Crystal & Symmetry & Case & Method & Defect formation energy [eV] \\
\hline
Mn & Cmcm & neutral monovacancy (11-fold site), 24-atom cell, chemical potentials of the pure elements & SevenNet-0 (machine-learned potential) & 0.96 \\